Simulation summary

With transition-state theory on rev-vdW-DF2//r2SCAN+rVV10, we obtain for TiBr4 adsorbed on a full inhibitor layer of butanethiol (bound by BuSH → C4H9S* + ½ H2; 5.7 per nm²), less one molecule per cell, on pristine Ru(0001) (1.57 nm² cell, gas at 10 Pa) (remark: not checked against measurements; it binds more strongly between the inhibitors; the adsorbed precursor is ionized, so this holds only at about one per cell; with estimated vibrations) a log10(θ) at adsorption-desorption equilibrium for the intact molecule, 400 °C, reactions ignored of -7.6.
With HSE06-D3(BJ)//r2SCAN+rVV10, we obtain for MoCl5 adsorbed on (101)-oriented α-cristobalite SiO2 capped with 4.9 OCH3 per nm² of surface (1.63 nm² cell) (remark: not checked against measurements) an E_ads of the molecule (negative = bound) of -0.82 eV.
With HSE06-D3(BJ)//r2SCAN+rVV10, we obtain for the reaction Ru(acac)2(CO)2 → Ru(acac)2(CO)* + CO (Ru(acac)2(CO)2 = bis(acetylacetonato)dicarbonylruthenium) on non-crystalline Si3N4 with 4.3 surface NH2 and 4.3 surface NH per square nanometer (2.33 nm² cell) (remark: r2SCAN+rVV10 missed its lab check on barriers; its edge-sharing tetrahedra may be unusually reactive; one patch of a glass that a learned potential made; the saddle may be that of another motion; the slab has a lower form) an activation barrier relative to the adsorbed state of 1.75 eV and an apparent barrier (transition state vs. separated reactants) of 0.60 eV.
Calculations on the reaction [C2H3O2]* + MoCl5 → Cl* + [C2H3O2]MoCl4 at a full inhibitor layer of acetic acid (bound by AcOH + OH* → C2H3O2* + H2O; 3.4 per nm²) on a-WO3 with 4.1 OH/nm² (W native oxide model) (1.46 nm² cell) with rev-vdW-DF2//r2SCAN+rVV10 (remark: not checked against measurements; one patch of a glass that a learned potential made) yield a reaction energy with the products still adsorbed, referenced to the separated reactants of -0.68 eV and an energy of the separated products relative to the separated reactants of -0.08 eV.
Calculations on the reaction O-H* + MoCl5 → O-MoCl4* + HCl at a full inhibitor layer of phenylphosphonic acid (bound by PhPO3H2 + OH* → PC6H6O3* + H2O; 3.6 per nm²), less one molecule per cell, on a-Al2O3 with a surface OH coverage of 7.2 per nm² (1.11 nm² cell, gas at 10 Pa) with transition-state theory on r2SCAN+rVV10 (remark: not checked against measurements; one patch of a glass that a learned potential made; the slab has a lower form; with estimated vibrations) yield a base-10 logarithm of the per-site net rate in s⁻¹ at 250 °C, assuming no competing reactions of -3.4, a base-10 logarithm of the per-site net rate in s⁻¹ at 400 °C, assuming no competing reactions of -3.1 and a base-10 logarithm of the per-site net rate in s⁻¹ at 550 °C, assuming no competing reactions of -2.9.
With transition-state theory on r2SCAN+rVV10, we obtain for the reaction Ru(PhEt)(Et-chd) → Ru(Et-chd)* + PhEt* (Ru(PhEt)(Et-chd) = (1-ethyl-1,4-cyclohexadiene)(ethylbenzene)ruthenium) at a full inhibitor layer of butanethiol (bound by BuSH → C4H9S* + ½ H2; 6.1 per nm²), less one molecule per cell, on bare Cu(111) (1.48 nm² cell, gas at 10 Pa) (remark: not checked against measurements; a surface atom is drawn up, over an unknown barrier; from a constrained structure, not a true saddle; the final products' energy is unknown; the inhibitors move aside, over an unknown barrier; with estimated vibrations) a base-10 logarithm of the per-site net rate in s⁻¹ at 150 °C, assuming no competing reactions of -38.5, a base-10 logarithm of the per-site net rate in s⁻¹ at 250 °C, assuming no competing reactions of -31.4 and a base-10 logarithm of the per-site net rate in s⁻¹ at 350 °C, assuming no competing reactions of -26.5.
Calculations on the reaction Co(CO)3(NO) → O* + C3CoNO3* on clean TiN(100) (1.16 nm² cell) with rev-vdW-DF2//r2SCAN+rVV10 (remark: r2SCAN+rVV10 missed its lab check on barriers; its electronic state is in doubt; other bonds change too; the adsorbed molecule has a nearly broken bond) yield an activation barrier relative to the adsorbed state of 0.68 eV.
With r2SCAN+rVV10, we obtain for the reaction MoF6 → MoF6* (between the inhibitors) at a full inhibitor layer of ethanol (bound by EtOH → C2H5O* + ½ H2; 6.7 per nm²) on pristine W(110) (1.48 nm² cell) (remark: not checked against measurements) a reaction energy with the products still adsorbed, referenced to the separated reactants of -2.39 eV.
Calculations on H2 adsorbed on a full inhibitor layer of aniline (bound by aniline + OH* → C6H6N* + H2O; 3.8 per nm²) on model ruthenium native oxide, disordered RuO2 on Ru(0001), OH density 3.8 per nm² (1.57 nm² cell, gas at 10 Pa) with transition-state theory on r2SCAN+rVV10 (remark: this method missed its lab check on layers' densities and losses; one patch of a glass that a learned potential made) yield a log10(θ) at adsorption-desorption equilibrium for the intact molecule, 250 °C, reactions ignored of -8.6.
Calculations on the reaction C4H9S* + H2O → BuSH + OH* at a full inhibitor layer of butanethiol (bound by BuSH → C4H9S* + H*; 5.1 per nm²) on clean (001) surface of C54-TiSi2 (1.57 nm² cell) with r2SCAN+rVV10 (remark: the slab has a lower form) yield a H–S separation at the saddle point for the bond that forms of 1.72 angstrom, a d_TS(O–H) of the bond cleaved in the reaction of 1.13 angstrom, a d_TS(S–Si) of the bond cleaved in the reaction of 3.12 angstrom, a d_TS(S–Ti) of the bond cleaved in the reaction of 2.52 angstrom, a lower bound on the imaginary frequency of the transition state of 337 cm^-1 and a ΔE_ZPE of the transition state with respect to the isolated reactants of -0.03 eV.
Calculations on the reaction O-H* + Hf(NEtMe)4 → O-Hf(NEtMe)3* + HNEtMe (Hf(NEtMe)4 = tetrakis(ethylmethylamido)hafnium) at a full inhibitor layer of bis(dimethylamino)dimethylsilane (bound by SiMe2(NMe2)2 + H* → SiC4H12N* + C2H7N; 1.7 per nm²) on a-HfO2 with a surface OH coverage of 6.7 per nm² (1.19 nm² cell, gas at 10 Pa) with transition-state theory on rev-vdW-DF2//r2SCAN+rVV10 (remark: not checked against measurements; a surface atom is drawn up, over an unknown barrier; an unconfirmed saddle; one patch of a glass that a learned potential made; with estimated vibrations) yield a base-10 logarithm of the per-site net rate in s⁻¹ at 150 °C, assuming no competing reactions of -18.1, a base-10 logarithm of the per-site net rate in s⁻¹ at 250 °C, assuming no competing reactions of -15.7 and a base-10 logarithm of the per-site net rate in s⁻¹ at 350 °C, assuming no competing reactions of -14.1.
With optB88-vdW//r2SCAN+rVV10, we obtain for the reaction Hf(MeCp)2Me(OMe) → HfC13H17O(Cl)* + CH3* (in which the surface's Si-Cl bond parts, with what it took from the surface in brackets; Hf(MeCp)2Me(OMe) = methoxo(methyl)bis(methylcyclopentadienyl)hafnium) on Si(100)-(2×1), with one Cl on each dimer atom (1.18 nm² cell) (remark: not checked against measurements; a product has no bond to the surface, and might desorb) a reaction energy with the products still adsorbed, referenced to the separated reactants of -1.97 eV.
Calculations on Si(NCO)4 adsorbed on a full inhibitor layer of aniline (bound by aniline → C6H6N* + ½ H2; 2.6 per nm²) on bare Mo(110) (1.54 nm² cell, gas at 10 Pa) with transition-state theory on rev-vdW-DF2//r2SCAN+rVV10 (remark: not checked against measurements; with estimated vibrations) yield a log10(θ) at adsorption-desorption equilibrium for the intact molecule, 250 °C, reactions ignored of -8.4.
With transition-state theory on r2SCAN+rVV10, we obtain for the reaction O-H* + Ru(cymene)(chd) → O-Ru(cymene)(chd·H)* (Ru(cymene)(chd) = (1,3-cyclohexadiene)(p-cymene)ruthenium) on hydroxylated monoclinic ZrO2(-111), with 4.5 bridging OH per nm² (1.33 nm² cell, gas at 10 Pa) (remark: this method missed its lab check on sticking probabilities; a lower path may exist; the product can fall back, so it assumes a further step that takes 1 s; the saddle may be that of another motion; with estimated vibrations) a base-10 logarithm of the per-site net rate in s⁻¹ at 150 °C, assuming no competing reactions of -13.4, a base-10 logarithm of the per-site net rate in s⁻¹ at 250 °C, assuming no competing reactions of -13.8, a base-10 logarithm of the per-site net rate in s⁻¹ at 350 °C, assuming no competing reactions of -14.0 and a base-10 logarithm of the per-site net rate in s⁻¹ at 450 °C, assuming no competing reactions of -14.2.
With rev-vdW-DF2//r2SCAN+rVV10, we obtain for MoCl5 adsorbed on pristine Si–Co–Si trilayer-terminated CoSi2(111) (1.10 nm² cell) (remark: not checked against measurements; a lower, reacted state exists) an E_ads of the molecule (negative = bound) of -2.43 eV.
With optB88-vdW//r2SCAN+rVV10, we obtain for the reaction Ru(PhEt)* + H2 → RuH(PhEt)* + H* (with that H on an atom that held the fragment) on amorphous MoO3 with 4.1 OH per nm² (a model of molybdenum's native oxide), carrying the product of Ru(PhEt)(Et-chd) → Ru(PhEt)* + Et-chd (1.46 nm² cell) (remark: not checked against measurements; a lower path may exist; from a constrained structure, not a true saddle; one patch of a glass that a learned potential made; the precursor's own reaction is doubtful) an apparent barrier (transition state vs. separated reactants) of 0.92 eV.